an isolated pair of neutral Pd and Bi atoms, lowest electronic state found, relative to the separate atoms by scalar-relativistic LDA (remark: not checked against measurements) -> interatomic potential at 0.4 Å 8426.2 eV, interatomic potential at 0.45 Å 5892.5 eV, interatomic potential at 0.5 Å 4260.0 eV, interatomic potential at 0.6 Å 2389.3 eV, interatomic potential at 0.7 Å 1384.1 eV, interatomic potential at 0.8 Å 821.3 eV
an isolated pair of neutral Xe and Pb atoms, lowest electronic state found, relative to the separate atoms by scalar-relativistic MP2 (remark: not checked against measurements; lacks spin-orbit coupling, which matters here) -> interatomic potential at 3.25 Å -0.098 eV
an isolated pair of neutral Mn and Ga atoms, lowest electronic state found, relative to the separate atoms by scalar-relativistic CCSD(T) (remark: not checked against measurements) -> interatomic potential at 1.3 Å 26.03 eV, interatomic potential at 1.4 Å 16.89 eV, interatomic potential at 1.5 Å 11.03 eV, interatomic potential at 1.6 Å 7.216 eV, interatomic potential at 1.8 Å 3.098 eV, interatomic potential at 2 Å 1.417 eV
isolated neutral V–Mn atom pair, lowest-energy state found, with respect to the isolated atoms by scalar-relativistic PBE0 (remark: not checked against measurements) -> interatomic potential at 0.5 Å 1047.0 eV, interatomic potential at 0.6 Å 526.7 eV, interatomic potential at 0.7 Å 274.8 eV, interatomic potential at 0.8 Å 150.0 eV, interatomic potential at 0.9 Å 84.37 eV, interatomic potential at 1 Å 47.31 eV
an isolated pair of neutral Cr and Mn atoms, lowest electronic state found, relative to the separate atoms by scalar-relativistic MP2 (remark: not checked against measurements; far from CCSD(T), as second order isn't enough) -> interatomic potential at 1 Å 42.95 eV, interatomic potential at 1.1 Å 17.42 eV, interatomic potential at 1.2 Å 1.422 eV, interatomic potential at 1.5 Å 5.180 eV, interatomic potential at 1.6 Å -4.088 eV
single gas-phase pair of neutral F atoms, lowest-energy state found, with respect to the isolated atoms by scalar-relativistic CCSD(T) (remark: not checked against measurements; less sure, as one determinant describes the pair poorly) -> interatomic potential at 0.45 Å 295.9 eV
isolated neutral Rb–Hg atom pair, lowest-energy state found, with respect to the isolated atoms by scalar-relativistic r2SCAN (remark: not checked against measurements) -> interatomic potential at 2.4 Å 2.179 eV, interatomic potential at 2.6 Å 1.164 eV, interatomic potential at 2.8 Å 0.577 eV, interatomic potential at 3 Å 0.241 eV, interatomic potential at 3.25 Å 0.025 eV, interatomic potential at 3.5 Å -0.069 eV
isolated neutral B–Mg atom pair, lowest-energy state found, with respect to the isolated atoms by scalar-relativistic r2SCAN (remark: not checked against measurements) -> interatomic potential at 0.3 Å 690.4 eV, interatomic potential at 0.35 Å 495.8 eV, interatomic potential at 0.4 Å 360.0 eV, interatomic potential at 0.45 Å 264.2 eV, interatomic potential at 0.5 Å 196.3 eV, interatomic potential at 0.6 Å 113.2 eV
isolated neutral B–Sn atom pair, lowest-energy state found, with respect to the isolated atoms by scalar-relativistic MP2 (remark: not checked against measurements) -> interatomic potential at 0.9 Å 71.74 eV, interatomic potential at 1 Å 46.37 eV, interatomic potential at 1.1 Å 30.28 eV, interatomic potential at 1.2 Å 19.59 eV, interatomic potential at 1.3 Å 12.35 eV, interatomic potential at 1.4 Å 7.208 eV
isolated neutral H–Y atom pair, lowest-energy state found, with respect to the isolated atoms by scalar-relativistic r2SCAN (remark: not checked against measurements) -> interatomic potential at 0.05 Å 7492.3 eV, interatomic potential at 0.07 Å 4694.8 eV, interatomic potential at 0.1 Å 2756.3 eV, interatomic potential at 0.125 Å 1919.6 eV, interatomic potential at 0.15 Å 1395.7 eV, interatomic potential at 0.2 Å 807.9 eV
isolated neutral N–Ge atom pair, lowest-energy state found, with respect to the isolated atoms by scalar-relativistic PBE0 (remark: not checked against measurements) -> interatomic potential at 1.5 Å -2.880 eV
isolated neutral Cu–Pt atom pair, lowest-energy state found, with respect to the isolated atoms by scalar-relativistic Hartree-Fock (remark: not checked against measurements; lacks spin-orbit coupling, which matters here) -> interatomic potential at 1.6 Å 10.90 eV, interatomic potential at 1.8 Å 3.978 eV, interatomic potential at 2 Å 1.053 eV, interatomic potential at 2.2 Å -0.242 eV